{"formula": "α-cristobalite SiO2(101) with 4.9 single silanols per nm²", "case": "band of the O-H stretch of weakly hydrogen-bonded OH bonded to Si (one mode per cell) at the reacting site before the step O-SiMe3* + ZrCp(NMe2)3 → O-Zr(C5H5)(NMe2)2* + SiMe3(NMe2) (earlier: SiMe3(NMe2) binds at O-H and loses NMe2 as HNMe2), 1.6 nm² cell", "xc": "r2SCAN+rVV10", "remark": "not checked against measurements", "absolute IR intensity A per cell (E-field perpendicular to the surface) [km/mol]": 17}
{"formula": "amorphous InGaZnO4 with 6.9 OH per nm²", "case": "band of the Ga-O stretch of OH bonded to Ga (mixed with the bend of OH bonded to two Zn; the lower in wavenumber of 2 such; 2 modes per cell) at the reacting site before the step O-H* + HfCl4 → O-HfCl3* + HCl, 1.2 nm² cell", "xc": "rev-vdW-DF2", "remark": "not checked against measurements; one small patch, and a learned potential made the glass", "absolute IR intensity A per cell (E-field perpendicular to the surface) [km/mol]": 12}
{"formula": "pristine Mo(110)", "case": "band of the antisymmetric C-H stretch of CH3 bonded to N (2 modes per cell) at the reacting site before the step NMe2* → MeN=CH2* + H* (earlier: NMe2 is adsorbed alone), 1.1 nm² surface cell", "xc": "rev-vdW-DF2", "remark": "not checked against measurements", "absolute IR intensity A per cell (E-field perpendicular to the surface) [km/mol]": 1.7}
{"formula": "Si(100)-p(2×2) (clean, buckled dimers)", "case": "band of the umbrella of CH3 bonded to N (4 modes per cell) at the reacting site after the step Hf(NEtMe)4 → Hf(NEtMe)3* + NEtMe*, 1.2 nm² surface cell", "xc": "r2SCAN+rVV10", "remark": "not checked against measurements; the product may have lower forms", "absolute IR intensity A per cell (E-field perpendicular to the surface) [km/mol]": 1.6}
{"formula": "hydroxylated (-111)-oriented monoclinic HfO2 surface with 2.3 × 10¹⁴ terminal and 2.3 × 10¹⁴ bridging OH per cm²", "case": "band of the skeletal bend at Hf bonded to six O (mixed with the In-O stretch of O bonded to two Hf and In; symmetric Hf-O stretch of O bonded to two Hf and In; one mode per cell) at the reacting site after the step O-H* + InMe3 → O-InMe2* + CH4, 1.3 nm² surface cell", "xc": "PBEsol", "remark": "not checked against measurements; another conformer than in r2SCAN+rVV10; noisy force constants; the product may have lower forms", "absolute IR intensity A per cell (E-field perpendicular to the surface) [km/mol]": 98}
{"formula": "amorphous Si3N4 with 4.3 NH2 and 4.3 NH per nm²", "case": "band of the symmetric N-C stretch of CH3 bonded to N (the lower in wavenumber of 2 such; one mode per cell) at the reacting site after the step N-H* + Hf(NMe2)4 → N-Hf(NMe2)3* + HNMe2, 1.2 nm² cell", "xc": "PBEsol", "remark": "not checked against measurements; one small patch, and a learned potential made the glass; the product may have lower forms; rough, from few k-points", "IR intensity per cell summed over both in-plane directions [km/mol]": 29}
{"formula": "H-terminated Ge(110) (apart from the reaction site)", "case": "band of the Ge-H stretch of GeH bonded to three Ge (one mode per cell) beside the reacting site before the step GeH4(g) → GeH3* + H* (at two bonded surface atoms (bare Ge and bare Ge)), 1.4 nm² surface cell", "xc": "r2SCAN+rVV10", "remark": "not checked against measurements", "absolute IR intensity A per cell (E-field perpendicular to the surface) [km/mol]": 17}
{"formula": "bare Ru(0001)", "case": "band of the Ru-C stretch of CH bonded to two C and Ru (mixed with the skeletal bend at CH bonded to two C and Ru; the lower in wavenumber of 2 such; 2 modes per cell) at the reacting site after the step RuCp2 → Ru(C5H5)* + C5H5*, 1.0 nm² cell", "xc": "r2SCAN+rVV10", "remark": "not checked against measurements; the product may have lower forms", "absolute IR intensity A per cell (E-field perpendicular to the surface) [km/mol]": 0.0}